Simulation summary

| Crystal | Symmetry | Case | Theory | Remark | Work function φ [eV] | experiment |
|---|---|---|---|---|---|---|
| ordered PbS0.5Se0.5(11-20) | R-3m | 6.5 Å film | DFT-LDA | - | 4.63 | - |
| B2 RhY(110) | Pm-3m | 7.2 Å film | DFT (PBE) | - | 3.66 | - |
| L12 Fe3Ge(111) | - | 4.1 Å film | DFT (PBEsol) | - | 4.83 | - |
| B2NP | R3m | (11-20) surface, 4.3 Å film | r2SCAN meta-GGA | - | 5.56 | - |
| tantalum(IV) carbide | - | thin film exposing the (110) face, about 8 Å thick, with Nb for the outermost Ta | DFT (PBEsol) | - | 3.86 | - |
| vanadium(IV) carbide | - | thin film exposing the (001) face, about 8 Å thick, with Ti for the outermost V | DFT (PBE) | - | 4.02 | - |
| ordered NiSb0.5As0.5(11-20) | P-6m2 | 5.6 Å film | DFT (PBEsol) | - | 4.73 | - |
| Cr | - | (001) film, about 10 Å thick | DFT (PBEsol) | doubtful | 4.16 | - |
| NbP3Ta2(010) | Amm2 | 9.9 Å film | r2SCAN meta-GGA | doubtful: the cells may differ in a second way, such as a distortion that only some of them made, so their differences needn't come from the stated change | 4.22 | - |
| titanium monosilicide(010) | Cmmm | 4.1 Å film | DFT (PBE) | - | 3.67 | - |
| Zr2NbMoC4 | C2/m | (010) surface, 4.8 Å film | DFT (PBE) | - | 3.69 | - |
| aluminium antimonide | R-3m | nanosheet, 2 layers | r2SCAN+D4 | - | 4.23 | AlSb (zincblende, F-43m): work function = 4.86 eV |
| CuO2Sn | P4mm | nanosheet, 3 layers | PBE+D3(BJ) | doubtful | 5.17 | - |
| ordered PdSi0.5Ge0.5(001) | P2_1 | 16.1 Å film | r2SCAN meta-GGA | - | 4.72 | - |
| anti-rutile dititanium nitride(001) | - | 4.5 Å film | r2SCAN+rVV10 | - | 3.52 | - |
| CoNi2Si6(10-10) | P-3m1 | 6.6 Å film | DFT-LDA | - | 4.97 | - |